First-principles data

IrW3O8 (space group Immm) by OFR2 (remark: doubtful: it includes the strain energy of another functional's geometry) → formation energy referenced to the P42/mnm phases of IrO₂ and WO₂ 15.51 meV per atom